RhMnTiGe (F4̄3m) was studied in optB88-vdW, where its volume equals 13.4 Å³/atom.
Within DFT-PBEsol, ZnAg₂SiO₄ (Pc) (-1% uniaxial strain along [001]) is found to have an energy relative to the unstrained cell of 0.175 meV/atom and a uniaxial stress, positive in tension of -0.441 GPa.
AlGa₂As₃ (I4̄m2) (+1% biaxial strain in the (001) plane) was studied in DFT (r2SCAN) (remark: without LO-TO splitting), where its highest zone-center phonon frequency equals 375 cm-1.
Within DFT-PBEsol, Cu₃TlO₂ (P2) is found to have a bulk modulus of 62 GPa.
SnNi₈ (I4/mmm) was studied in DFT (r2SCAN), where its lattice constant a equals 7.572 Å, its lattice constant c equals 3.592 Å, its density equals 9.487 g/cm³, its mean distance to the nearest neighbour equals 2.437 Å, its shortest distance from Ni to its first shell of neighbours equals 2.407 Å and its longest distance from Ni to its first shell of neighbours equals 2.628 Å.
Within GAM, zirconium germanate (ZrGeO₄) (Cmmm) is found to have a calculated smallest direct gap of 1.401 eV.
Zn₃Ni₂Ti₃ (P6̄2m) (on the lattice of Ti3Ni2Au3) was studied in DFT (r2SCAN), where its mean distance to the nearest neighbour equals 2.586 Å and its mean distance from the Zn site to its 12 nearest neighbours equals 2.847 Å.
Within PET-OMAD-S (machine-learned potential), NiAs-type ScTe (P63/mmc) (remark: without LO-TO splitting) is found to have a highest zone-center phonon frequency of 215 cm-1.